According to RPBE, AlN (P63mc) (wurtzite structure, under a constant hydrostatic tension of 2 GPa, in tension along [2-1-10], other stresses relaxed, stress and strain counted from the hydrostatic state) has a σ_true at 15% tensile strain of 31.6 GPa, a σ_true at 17.5% tensile strain of 34.3 GPa, a σ_true at 19% tensile strain of 35.1 GPa, a σ_true at 19.6% tensile strain of 35.2 GPa, a σ_true at 20% tensile strain of 35.2 GPa and a σ_true at 20.3% tensile strain of 34.7 GPa. At the r²SCAN level, Ir (#225) (relaxed [100] tensile loading at a fixed hydrostatic pressure of 4 GPa, with the pressurized crystal as the stress and strain reference) (remark: past the first instability in r2SCAN) shows a σ_true at 27.5% tensile strain of 54.1 GPa, a σ_true at 30% tensile strain of 53.3 GPa and a σ_true at 32.5% tensile strain of 51.9 GPa. At the RPBE level, an ordered alloy formed by replacing 1 out of every 32 Si atoms with B in Si (#227) (neutral Si31B supercell, space group I-43m, uniaxial tension along [111], all other stress components relaxed) (remark: past the peak, where the crystal may have given way) shows a σ_true at 17.2% tensile strain of 16.7 GPa. According to RPBE, TiN (#225) (tensile loading in the [221] direction, uniaxial stress state) has a σ_true at 1% tensile strain of 4.11 GPa, a σ_true at 2.5% tensile strain of 10.0 GPa, a σ_true at 5% tensile strain of 19.1 GPa, a σ_true at 7.5% tensile strain of 27.2 GPa, a σ_true at 10% tensile strain of 34.1 GPa and a σ_true at 12.5% tensile strain of 39.8 GPa. According to r²SCAN, NiAl (#221) (one-dimensional strain normal to (100), laterally clamped) (remark: run without spin, though a magnetic state lies lower at the highest stress) has a σ_true at 1.2% tensile strain of 2.66 GPa, a σ_true at 3% tensile strain of 6.14 GPa, a σ_true at 6% tensile strain of 11.1 GPa, a σ_true at 9% tensile strain of 15.1 GPa, a σ_true at 12% tensile strain of 18.4 GPa and a σ_true at 15% tensile strain of 21.2 GPa. According to RPBE, GaN (#186) (wurtzite phase, tensile loading in the [0001] direction under 8 GPa constant confining pressure, remaining stresses relaxed, stress and strain measured from the hydrostatically compressed state) has a σ_true at 15% tensile strain of 35.8 GPa, a σ_true at 16.2% tensile strain of 35.4 GPa and a σ_true at 17.5% tensile strain of 34.2 GPa. According to GGA-PBEsol, an ordered alloy formed by replacing 1 out of every 4 As atoms with Sb in GaAs (#216) (neutral Ga4As3Sb supercell, space group P-43m, uniaxial tension along [111], all other stress components relaxed) has a σ_true at 1% tensile strain of 1.16 GPa, a σ_true at 2.5% tensile strain of 2.85 GPa, a σ_true at 5% tensile strain of 5.47 GPa, a σ_true at 7.5% tensile strain of 7.74 GPa, a σ_true at 10% tensile strain of 9.56 GPa and a σ_true at 12.5% tensile strain of 10.9 GPa. At the r²SCAN level, MoSi2 (#139) (C11b structure, uniaxial tension along [101], all other stress components relaxed) (remark: past the first instability in r2SCAN) shows a σ_true at 12.5% tensile strain of 36.6 GPa, a σ_true at 15% tensile strain of 37.5 GPa and a σ_true at 17.5% tensile strain of 36.6 GPa. According to r²SCAN, CoSi2 (#225) (C1 (fluorite) structure, hydrostatic pressure held at 8 GPa, pulled along [100] with the remaining stresses relaxed to that hydrostatic state, stress and strain zeroed after pressurization) (remark: run without spin, though a magnetic state lies lower at the highest stress; past the first instability in r2SCAN) has a σ_true at 15% tensile strain of 17.6 GPa, a σ_true at 17.5% tensile strain of 19.7 GPa, a σ_true at 20% tensile strain of 22.4 GPa, a σ_true at 22.5% tensile strain of 25.7 GPa, a σ_true at 25% tensile strain of 28.9 GPa and a σ_true at 27.5% tensile strain of 32.0 GPa.